CSe$_{2}$ (P$\bar{3}$m1) / LAK (remark: doubtful: it includes the strain energy of another functional's geometry) / E$_{f}$: 1.67 eV per atom
K$_{2}$In (P6/mmm) / PET-OMAD-S (machine-learned potential) / Voigt–Reuss–Hill shear modulus: 5.88 GPa / VRH-averaged elastic modulus E: 14.80 GPa / elastic stiffness coefficient c$_{11}$: 20.26 GPa / elastic stiffness coefficient c$_{12}$: 8.89 GPa / elastic stiffness coefficient c$_{13}$: 2.27 GPa / elastic stiffness coefficient c$_{33}$: 24.83 GPa
SrO4 (C2/c), +1.2% shear strain between [100] and [010] / LDA / electronic density of states near the Fermi level (within about 0.2 eV): 1.002 states/eV per atom / elastic strain energy: 0.122 meV atom⁻¹ / shearing stress: 0.317 GPa
Cr$_{3}$WTi$_{2}$C$_{6}$ (C2/m), -1.5% uniaxial strain along [010] / BEEF-vdW / total magnetic moment per atom: 0.39 Bohr magnetons per atom
UCuC2 (P4/nmm) / PBEsol+SOC / electronic density of states near the Fermi level (within about 0.2 eV): 1.075 states/eV per atom / largest local spin magnetic moment μ$_{spin}$: 0.634 Bohr magnetons / maximum absolute site-resolved orbital moment m$_{orb}$: 0.748 Bohr magnetons
BaWO$_{4}$ (I4$_{1}$/amd) / r2SCAN / volume: 19.3 Å³/atom
NaCl-type SnTe, -0.8% uniaxial strain along [001] / PBEsol / elastic strain energy: 0.860 meV atom⁻¹ / stress along the uniaxial loading direction (positive for tension): -1.115 GPa
Zr$_{3}$SeTe$_{5}$ (P3m1) / LDA / electronic density of states near the Fermi level (within about 0.2 eV): 0.319 states/eV per atom
Cs$_{3}$TaSe$_{4}$ (I$\bar{4}$2m) / HSEsol / calculated VBM–CBM gap: 3.10 eV
Ti3NbAl8 (Cm) / LAK / electronic density of states near the Fermi level (within about 0.4 eV): 0.386 states/eV per atom
Sb$_{3}$S$_{4}$ (R$\bar{3}$m) / LDA / electronic density of states near the Fermi level (within about 0.2 eV): 0.370 states/eV per atom
Se$_{2}$Te (C2) / LDA / reciprocal of the direction-averaged inverse hole effective mass: 0.286 m0
TaWCo$_{3}$Al$_{3}$ (Pmm2) / EAM (force field) / lowest zone-centre optic mode frequency (negative when imaginary): -63.46 cm^-1
V$_{2}$Cu$_{3}$Ni$_{3}$ (Pmmm) / PET-OMat-S (machine-learned potential) (remark: without LO-TO splitting) / maximum zone-center phonon frequency (no LO-TO splitting): 260 cm^-1
MoP (P-6m2), +2% biaxial strain in the (11-20) plane / r2SCAN / electronic density of states near the Fermi level (within about 0.2 eV): 0.383 states/eV per atom / mean carrier speed at the Fermi energy: 6.247 10⁵ m/s / elastic strain energy: 17.14 meV atom⁻¹ / mean biaxial stress (tension positive): 9.285 GPa
Pb$_{2}$AlTaO$_{6}$ (P4/mmm), on the lattice of Pb2FeTaO6 / r²SCAN+SOC / calculated VBM–CBM gap: 2.14 eV